Simulation summary

According to DFT-LDA, the (110) orthorhombic Ge₅Sn surface (Cmc2₁, orthorhombic) (12.3 Å film, hydrogen-capped) has an ionisation energy of 4.50 eV.
According to HISS, an isolated sheet of copper(III) fluoride has an ionisation energy of 12.71 eV.
At the HSE12 level, a neutral missing sulfur atom (next to 2 In and 1 Sc) in a sheet of InS₃Sc (20-atom cell) (remark: doubtful) shows an ionisation energy of 6.93 eV.
At the r²SCAN level, the (100) surface of SrAs (Immm) (6.9 Å film) shows an ionisation energy of 2.96 eV.
At the r²SCAN level, a sheet of In2Sb4Se4Te5 (remark: doubtful) shows an ionisation energy of 5.31 eV.
At the GGA-PBEsol level, a thin (110)-oriented layer of K₂NiO₂ (about 11 Å thick) shows an ionisation energy of 3.94 eV.
At the GGA-PBEsol level, the (110) tetragonal niobium mononitride surface (I4₁md, tetragonal) (5.1 Å film) shows an ionisation energy of 3.05 eV.
According to GGA-PBEsol, the (11-20) rhombohedral AsCaLaSe surface (R3m, rhombohedral) (10.7 Å film) has an ionisation energy of 3.69 eV.
At the r²SCAN level, the (001) orthorhombic ordered Ge₀.₂₅Si₀.₇₅ surface (Pmmn, orthorhombic) (16.4 Å film, hydrogen-capped) shows an ionisation energy of 4.89 eV.
According to GGA-PBEsol, the (10-10) surface of alpha-UO3 (P-3m1) (19.5 Å film) has an ionisation energy of 7.39 eV.
According to r²SCAN, the (001) surface of Hf3N4 (C2/m) (10.8 Å film) has an ionisation energy of 5.45 eV.
At the HSE level, the (100) tetragonal Ag₃Cl₄Li surface (I-42m, tetragonal) (8.7 Å film) shows an ionisation energy of 8.10 eV.
At the r2SCAN+rVV10 level, the (101) tetragonal AlGaSe₄Sr surface (P4/nbm, tetragonal) (4.8 Å film) shows an ionisation energy of 5.80 eV.
At the r²SCAN level, the (100) tetragonal ordered Cd₀.₈Zn₀.₂Te surface (I-4, tetragonal) (15.2 Å film) shows an ionisation energy of 5.37 eV.
According to HSE, the (100) tetragonal H₄Na₂Pd surface (I4/mmm, tetragonal) (13.1 Å film) has an ionisation energy of 6.57 eV.
According to r2SCAN+rVV10, a sheet of 2H-CdI2 (P-3m1) (1 layer) has an ionisation energy of 6.64 eV.
According to N12-SX, a thin (11-20)-oriented layer of BaBiK (about 12 Å thick) has an ionisation energy of 2.25 eV.
According to r2SCAN+D4, the (100) tetragonal CsNaTe surface (P4/nmm, tetragonal) (5.2 Å film) has an ionisation energy of 3.06 eV.
According to HSE, the (101) tetragonal AgBiF₄ surface (P4/mmm, tetragonal) (9.8 Å film) has an ionisation energy of 7.73 eV.
At the GGA-PBEsol level, the (100) surface of Cs2CuAuCl2Br4 (I4/mmm) (11.2 Å film) shows an ionisation energy of 5.79 eV.
According to r²SCAN, the (11-20) hexagonal ClH₂Y surface (P6/mmm, hexagonal) (3.8 Å film) has an ionisation energy of 6.33 eV.
According to optPBE-vdW, an isolated sheet of Br₄CrLi has an ionisation energy of 6.39 eV.
According to DFT-LDA, a thin (100)-oriented layer of Br₂HTl (about 7 Å thick (on the ordered crystal's own axes), with I for the outermost Br) has an ionisation energy of 6.02 eV.
According to HISS, the (010) monoclinic potassium hexafluoroarsenate surface (C2/m, monoclinic) (15.4 Å film) has an ionisation energy of 12.31 eV.
At the rVV10 level, an isolated sheet of rhombohedral MgPSe₃ (R-3, rhombohedral) (1 layer) shows an ionisation energy of 6.02 eV.
According to TM, the (11-20) trigonal HKNaP surface (P3m1, trigonal) (7.4 Å film) has an ionisation energy of 2.77 eV.
At the r²SCAN level, a (001) film of PbF3 (about 9 Å thick, with Br for the outermost F) shows an ionisation energy of 7.75 eV.
According to HISS, an isolated sheet of monoclinic BiSb₂ScSe₆ (Cm, monoclinic) (1 layer) (remark: doubtful) has an ionisation energy of 5.86 eV.
At the HISS level, a sheet of CuC4N2H4Cl2 (C2/m) (2 layers) shows an ionisation energy of 7.45 eV.
According to r²SCAN, the (11-20) trigonal BaBiHMg surface (P3m1, trigonal) (4.8 Å film) has an ionisation energy of 3.77 eV.
According to TASK, S substituting for Br (site 2 of 3) in a sheet of AuAlClBr3 (1 in 18) (remark: doubtful) has an ionisation energy of 7.03 eV.
According to r2SCAN+SOC, the (100) monoclinic AgCaS₃Y surface (P2₁/m, monoclinic) (14.6 Å film) has an ionisation energy of 5.63 eV.